DFT results

Q: What does r2SCAN+rVV10//rev-vdW-DF2 give for the CCHCC(O)CH2CH2CC adsorbate on Ir(100) (remark: the same calculation in rev-vdW-DF2 missed its lab check)?
A: The formation energy (gas-phase references: CH4, H2O, H2) is 8.18 eV.